First-principles data

With HSE, we obtain for a Ga dangling bond (backed by three N) with added H near the interface of Si3N4 on the polar faces of GaN (0.6 Å into the GaN from interface 1, the Ga face, (0001), of GaN against Si3N4) (remark: one site in one model; a lower structure may be missing; the passivant doesn't stay bonded at the defect; the defect moves or rebonds away from this site; not checked against measurements) a H removal energy referenced to the free atom at E$_{F}$ = E$_{v}$ + E$_{g}$ of GaN (positive if bound) of 3.32 eV.

With r²SCAN, we obtain for vacancy-mediated La diffusion in TaB$_{2}$ (tantalum diboride) (space group P6/mmm, No. 191) (on the Ta sublattice, in a pair with one Ta vacancy) (remark: not checked against measurements; the ideal crystal is unstable in this method) a solute–vacancy binding energy (positive = attractive) of 0.00 eV.

With r2SCAN-D4/SMD//B3LYP-D4 with 12 explicit outer waters, we obtain for the aqueous equilibrium [Ce(C5H7O2)(H2O)6]²⁺ + C5H7O2⁻ ⇌ [Ce(C5H7O2)2(H2O)4]⁺ + 2 H2O (ligand, in any protonation state: acetylacetonate) (remark: the same calculation in ωB97M-V/SMD missed its lab check; the method's mean absolute error on like measurements is 2.9 log units; Ce's f orbital was held fixed, which can move it by several kJ/mol) a common logarithm of the equilibrium binding constant at 25 °C of 8.9.

Calculations on the protolysis reaction YCl$_{3}$(g) + CH$_{3}$CH(CH$_{3}$)OH(g) → Y(CH$_{3}$CH(CH$_{3}$)O)Cl$_{2}$(g) + HCl(g) with r2SCAN-D4//ωB97X-D3(BJ) (remark: the same calculation in ωB97M-V missed its lab check on transition metals' reaction enthalpies) yield an enthalpy of reaction at 298 K of 28.4 kJ mol⁻¹.

With HISS, we obtain for the Va$_\text{Al}$–Mg$_\text{Al}$ complex in AlN (aluminum nitride) (total spin moment of 3 μB in the -1 charge state and 2 μB in the -2 charge state) (remark: the spin is unsure; the pair isn't bound at some charges; such values missed their lab check) a vertical PL energy, conduction band electron captured by the defect at q = -1 of 3.02 eV, a vertical defect-to-conduction-band transition energy, initial charge -2 of 4.66 eV, a photon energy of vertical emission on hole capture at charge -2, if radiative of 1.96 eV and a vertical optical ionization energy, hole to the valence band, initial charge state -1 of 3.60 eV.

Calculations on Mn substituting for Al at the coincidence interface of Al-terminated θ-CuAl2(001) with two sheets of graphene (one solute per 1.08 nm² of interface, 3:20 surface-cell match, rotation angle 15°, graphene under 3.5% and -0.4% in-plane strain) with rev-vdW-DF2 (remark: not checked against measurements; an idealized interface, with no sites tried inside the graphene) yield a segregation energy at the most stable site, relative to a substitutional site in bulk CuAl$_{2}$ (negative = favorable segregation) of -0.01 eV.

With r2SCAN+rVV10 on rev-vdW-DF2 geometries, we obtain for an ordered monolayer of the thiol C8H18S (R-SH → RS* + ½ H2, R = octyl) on pristine tetragonal W$_{2}$N (001), isostructural with β-Mo$_{2}$N (remark: not checked against measurements; the uncoated surface has a lower, rebuilt form; a small difference, which magnifies errors) a reaction energy ΔE$_{r}$ per molecule inserted into the monolayer (from 3.64 to 5.46 molecules/nm², negative if downhill) of -3.1 eV.

With harmonic transition-state theory on RPBE//rev-vdW-DF2, we obtain for the CH$_{2}$C* → CH$_{2}$* + C* step on the tetragonal MoSi$_{2}$(112) surface with Si termination (remark: the surface itself rearranges; the saddle has no imaginary mode on a rigid slab) a log10(k$_{1}$/s⁻¹), forward step, T = 200 °C of -0.5, a log10(k$_{1}$/s⁻¹), forward step, T = 300 °C of 1.9, a log10(k$_{1}$/s⁻¹), forward step, T = 400 °C of 3.6 and a log10 k$_{b}$ (s⁻¹ per site, unit coverages) at 300 °C of 8.5.